{"compound": "SrMn2As2", "space_group": "P-3m1, trigonal", "method": "HSE06", "remark": "not the ground state", "calculated band-gap energy [eV]": 0.00}
{"compound": "ScV5Ge5", "space_group": "C2/m, monoclinic", "method": "PBE", "atomic volume [Å³ per atom]": 14.9}
{"compound": "cubic ReO3", "system": "+2% uniaxial deformation along [001]", "method": "r2SCAN", "avg. Fermi velocity v_F [10⁵ m/s]": 8.595, "energy relative to the unstrained structure [meV/atom]": 9.516, "stress along the uniaxial loading direction (positive for tension) [GPa]": 11.57}
{"compound": "ordered Zr0.5Ti0.5Si2", "space_group": "C2/m, monoclinic", "system": "(100) plane strained biaxially by +1.6%, remaining dimensions unchanged", "method": "PBEsol", "average nearest-neighbor distance ⟨d_NN⟩ [Å]": 2.543, "shortest center-to-vertex distance in the Si coordination polyhedron [Å]": 2.371, "first-shell Si bond distance (max.) [Å]": 2.894}